Simulation summary

## AuCa₂ [I4/mmm], on the lattice of Ca2Rh
HISS results
calculated band gap: 0.00 eV

## MoNb₃S₅Se₃ [P3m1]
rVV10 results
calculated band gap: 0.00 eV

## ordered Ga₀.₄Al₀.₆P₀.₈As₀.₂ [Imm2], -1.2% biaxial strain in the (010) plane
hybrid DFT (HSE06) results
calculated band gap: 2.06 eV

## CuRh₂Si [P4/mmm]
rSCAN results
calculated band gap: 0.00 eV